First-principles data

Task: estimate the r2SCAN result for orthorhombic In4NSb3 [#25].
Answer: density of states within about 0.4 eV of the Fermi level 0.139 states/eV per atom and highest zone-centre vibration of the computed cell 474.2 cm⁻¹

Q: What does r2SCAN give for orthorhombic Ca2HfIr4Zr3 [#21]?
A: The density of states within about 0.4 eV of the Fermi level is 0.623 states/eV per atom, the highest zone-centre vibration of the computed cell is 262.3 cm⁻¹ and the energy of mixing from CaHf2Ir2 and CaZr2Ir2 in the I4/mmm structure is 0.802 meV/atom.

Task: estimate the PBEsol result for orthorhombic La3Sn2Zn2 [#71].
Answer: density of states within about 0.4 eV of the Fermi level 0.881 states/eV per atom, shear modulus (Hill average) 27.65 GPa, Young's modulus (Hill average) 71.74 GPa, Poisson's ratio (Hill average) 0.297, longitudinal speed of sound in a polycrystal 3.755 km/s and transverse speed of sound in a polycrystal 2.018 km/s

Task: estimate the vdW-DF2 result for cubic AlGa3Ge4Pt4 [#215].
Answer: density of states within about 0.4 eV of the Fermi level 0.397 states/eV per atom